Simulation summary

AsAu₆O₈P in #195
functional: SevenNet-l3i5 (machine-learned potential)
lowest optical phonon at the zone centre (negative if imaginary): -98.56 cm⁻¹

CdPbSeTe in #160
functional: GGA-PBEsol
lowest optical phonon at the zone centre (negative if imaginary): 60.08 cm⁻¹

As₃In₄P in #215
functional: GFN1-xTB (tight binding)
lowest optical phonon at the zone centre (negative if imaginary): 17.89 cm⁻¹

Sc3C2Cl in P-3m1
functional: r²SCAN
lowest optical phonon at the zone centre (negative if imaginary): 111.8 cm⁻¹

indium(II) telluride in #194
functional: r2SCAN+rVV10
lowest optical phonon at the zone centre (negative if imaginary): 15.94 cm⁻¹

C₂MgSc₂ in #187, biaxial ε∥ = +0.5%, (0001) plane
functional: GGA-PBE
lowest optical phonon at the zone centre (negative if imaginary): 100.8 cm⁻¹

Al₅As₄P in #82
functional: GGA-PBE
lowest optical phonon at the zone centre (negative if imaginary): 115.5 cm⁻¹

A-type lanthanum(III) oxide, at 6 gigapascals
functional: GGA-PBEsol
lowest optical phonon at the zone centre (negative if imaginary): 112.4 cm⁻¹
mean electronic relative permittivity: 4.956
observed: La2O3 (P-3m1) at ambient pressure: electronic permittivity = 4 (from refractive index squared)

GePt3S4 in Pmmm
functional: PET-OMAD-S (machine-learned potential)
lowest optical phonon at the zone centre (negative if imaginary): -100.7 cm⁻¹

rutile (titania), uniaxially strained by +1.2% along [001]
functional: GGA-PBE
lowest optical phonon at the zone centre (negative if imaginary): -121.8 cm⁻¹
mean electronic relative permittivity: 8.023
long-wavelength refractive index (mean over directions): 2.833
observed: unstrained TiO2 (rutile, P42/mnm): electronic permittivity = 7.37 (weighted mean over directions), refractive index = 2.903 (at 589 nm, higher of two principal indices)

Al₂Bi₃In in #119
functional: GGA-PBE
lowest optical phonon at the zone centre (negative if imaginary): 30.57 cm⁻¹

GeO₄Sn in #65, biaxial ε∥ = +1%, (001) plane
functional: rigid-ion Morse (force field)
lowest optical phonon at the zone centre (negative if imaginary): 168.2 cm⁻¹